First-principles data

| crystal | case | theory | remark | cation sublattice layer spacing L1–L2 (L1 at the face with the higher vacuum level E_vac) [Å] | cation sublattice layer spacing L2–L3 (L1 at the face with the higher vacuum level E_vac) [Å] | cation sublattice layer spacing L3–L4 (L1 at the face with the higher vacuum level E_vac) [Å] | cation sublattice layer spacing L4–L5 (L1 at the face with the higher vacuum level E_vac) [Å] | cation sublattice layer spacing L5–L6 (L1 at the face with the higher vacuum level E_vac) [Å] |
|---|---|---|---|---|---|---|---|---|
| a free-standing (010) film of 6 cation layers cut from antipolar orthorhombic (Pbca) Hf0.5Zr0.5O2 | indexed on a 10.0 × 5.2 × 5.1 Å cell, Hf and Zr in alternate planes, with 2 × (O replaced by 2 F) on each face per 51 Å² cell | r²SCAN+rVV10 | not checked against measurements | 2.590 | 2.628 | 2.614 | 2.627 | 2.590 |